Calculated properties

MgCuIn [Pnma]
functional: r²SCAN
⟨q_Bader⟩(Mg): 1.51 e
⟨q_Bader⟩(Cu): -0.96 e
⟨q_Bader⟩(In): -0.55 e

Cr(OH)3 [R-3]
functional: r2SCAN+U
⟨q_Bader⟩(Cr): 1.93 e
⟨q_Bader⟩(O): -1.26 e
⟨q_Bader⟩(H): 0.62 e

Ga4V2O9 [P-3c1]
functional: r2SCAN+U
⟨q_Bader⟩(Ga): 2.00 e
⟨q_Bader⟩(V): 1.96 e
⟨q_Bader⟩(O): -1.32 e

C3H3F3N4 [P2_1/c]
functional: r2SCAN+rVV10
⟨q_Bader⟩(C): 1.56 e
⟨q_Bader⟩(H): 0.49 e
⟨q_Bader⟩(N): -1.04 e
⟨q_Bader⟩(F): -0.67 e

MoCoP2 [P6_3/mmc]
functional: r²SCAN
⟨q_Bader⟩(Mo): 0.86 e
⟨q_Bader⟩(Co): 0.20 e
⟨q_Bader⟩(P): -0.53 e

Mn(BF4)2 [C2/m]
functional: r2SCAN+U+rVV10
⟨q_Bader⟩(Mn): 1.71 e
⟨q_Bader⟩(B): 2.52 e
⟨q_Bader⟩(F): -0.84 e

W6Fe7 [R-3m]
functional: r²SCAN
⟨q_Bader⟩(W): 0.19 e
⟨q_Bader⟩(Fe): -0.17 e

BaCa2Ag2Sn2 [R-3m]
functional: r²SCAN
⟨q_Bader⟩(Ba): 1.32 e
⟨q_Bader⟩(Ca): 1.32 e
⟨q_Bader⟩(Ag): -0.67 e
⟨q_Bader⟩(Sn): -1.32 e

Cs3Bi2Br6Cl3 [P-3m1]
functional: r2SCAN+rVV10
⟨q_Bader⟩(Cs): 0.88 e
⟨q_Bader⟩(Bi): 1.56 e
⟨q_Bader⟩(Br): -0.60 e
⟨q_Bader⟩(Cl): -0.73 e

Pd3Au2Sn2 [C2/m]
functional: r²SCAN
⟨q_Bader⟩(Pd): -0.29 e
⟨q_Bader⟩(Au): -0.37 e
⟨q_Bader⟩(Sn): 0.80 e

Sc5Hf [Amm2]
functional: r²SCAN
⟨q_Bader⟩(Hf): -2.46 e

Y2CuAgSn2 [Pm]
functional: r²SCAN
⟨q_Bader⟩(Y): 1.68 e
⟨q_Bader⟩(Cu): -0.84 e
⟨q_Bader⟩(Ag): -1.03 e
⟨q_Bader⟩(Sn): -0.74 e

Ca4Pt2Au [R-3m]
functional: r²SCAN
⟨q_Bader⟩(Ca): 1.34 e
⟨q_Bader⟩(Pt): -2.06 e
⟨q_Bader⟩(Au): -1.23 e

Y2BiSe [R-3m]
functional: r2SCAN+rVV10
⟨q_Bader⟩(Y): 1.69 e
⟨q_Bader⟩(Bi): -1.74 e
⟨q_Bader⟩(Se): -1.65 e

C22H20Br2N4O6S2 [P-1]
functional: r2SCAN+rVV10
⟨q_Bader⟩(C): 0.05 e
⟨q_Bader⟩(H): 0.19 e
⟨q_Bader⟩(O): -1.15 e
⟨q_Bader⟩(N): -1.12 e
⟨q_Bader⟩(S): 3.27 e
⟨q_Bader⟩(Br): -0.04 e

PdPt [I4_1/amd]
functional: r²SCAN
⟨q_Bader⟩(Pd): 0.12 e
⟨q_Bader⟩(Pt): -0.12 e

Na2PuBr6 [Pnnm]
functional: r2SCAN+U
⟨q_Bader⟩(Na): 0.88 e
⟨q_Bader⟩(Pu): 2.13 e
⟨q_Bader⟩(Br): -0.65 e

LaAu3 [Fm-3m]
functional: r²SCAN
⟨q_Bader⟩(La): 1.71 e
⟨q_Bader⟩(Au): -0.57 e

CoRh2F11 [Iba2]
functional: r2SCAN+U+rVV10
⟨q_Bader⟩(Co): 1.68 e
⟨q_Bader⟩(Rh): 2.15 e
⟨q_Bader⟩(F): -0.54 e

FrLiCdO2 [C2/m]
functional: r²SCAN
⟨q_Bader⟩(Fr): 0.80 e
⟨q_Bader⟩(Li): 0.89 e
⟨q_Bader⟩(Cd): 1.07 e
⟨q_Bader⟩(O): -1.38 e

La3Pt2Au3 [Cmcm]
functional: r²SCAN
⟨q_Bader⟩(La): 1.62 e
⟨q_Bader⟩(Pt): -1.08 e
⟨q_Bader⟩(Au): -0.90 e

NaTlMgBr4 [P21/m]
functional: r2SCAN+rVV10
⟨q_Bader⟩(Na): 0.89 e
⟨q_Bader⟩(Tl): 0.73 e
⟨q_Bader⟩(Mg): 1.68 e
⟨q_Bader⟩(Br): -0.82 e

KCd5Cl11 [C2/m]
functional: r2SCAN+rVV10
⟨q_Bader⟩(K): 0.89 e
⟨q_Bader⟩(Cd): 1.21 e
⟨q_Bader⟩(Cl): -0.63 e

Cs2MgU2S6 [C2/m]
functional: r2SCAN+rVV10
⟨q_Bader⟩(Cs): 0.82 e
⟨q_Bader⟩(Mg): 1.71 e
⟨q_Bader⟩(U): 2.10 e
⟨q_Bader⟩(S): -1.26 e

Cs2KTl3Cl6 [C2/m]
functional: r2SCAN+rVV10
⟨q_Bader⟩(Cs): 0.85 e
⟨q_Bader⟩(K): 0.86 e
⟨q_Bader⟩(Tl): 0.71 e
⟨q_Bader⟩(Cl): -0.78 e

YO2 [P-1]
functional: r²SCAN
⟨q_Bader⟩(Y): 2.22 e
⟨q_Bader⟩(O): -1.11 e

BaCeP2 [R-3m]
functional: r2SCAN+rVV10
⟨q_Bader⟩(Ba): 1.33 e
⟨q_Bader⟩(Ce): 1.73 e
⟨q_Bader⟩(P): -1.53 e

LuMnSi [Pnma]
functional: r²SCAN
⟨q_Bader⟩(Lu): 1.52 e
⟨q_Bader⟩(Mn): 0.12 e
⟨q_Bader⟩(Si): -1.63 e

LaVGe [P4/nmm]
functional: r²SCAN
⟨q_Bader⟩(La): 1.10 e
⟨q_Bader⟩(V): 0.65 e
⟨q_Bader⟩(Ge): -1.74 e

CaLaPdZn [F-43m]
functional: r²SCAN
⟨q_Bader⟩(Ca): 1.31 e
⟨q_Bader⟩(La): 1.27 e
⟨q_Bader⟩(Pd): -1.62 e
⟨q_Bader⟩(Zn): -0.96 e

V8CrAl2 [C2/m]
functional: r²SCAN
⟨q_Bader⟩(V): 0.15 e
⟨q_Bader⟩(Cr): -0.72 e
⟨q_Bader⟩(Al): -0.22 e

Co2Ta9Se6 [P-62m]
functional: r²SCAN
⟨q_Bader⟩(Co): -1.46 e
⟨q_Bader⟩(Ta): 1.00 e
⟨q_Bader⟩(Se): -1.01 e